Crystal & Space group & System & Method & Disordering temperature by a learned potential's cluster expansion [K] & Temperature of full disorder by a learned potential's cluster expansion [K] & Share of antisites at 1000 K by a learned potential's cluster expansion [%] & Ordering energy by a learned potential's cluster expansion [meV per atom] \\
\hline
BeGeAs2 & I-42d, #122 & pair: Be Ge & PET-MAD, in a cluster expansion on structures that the potential relaxed and DFT didn't & 1310 & 1330 & 0.2 & 77 \\